{"formula": "F-modified (100) Si (2×1 reconstruction, starting termination of one H per dimer atom, 3.4 F-for-H substitutions per nm²)", "case": "recoil ejection of SiF from the surface, center-of-mass impulse on SiF along the outward normal, with its Si atom 1.51 Å below the highest atom and 3 Si-Si bonds to the substrate, cell area 1.18 nm², T = 0 K", "xc": "r2SCAN+rVV10 on r2SCAN geometries", "remark": "the same calculation in r2SCAN missed its lab check on differences between elements' cohesive energies", "unrelaxed removal energy of neutral SiF (all atoms fixed) [eV]": 6.57}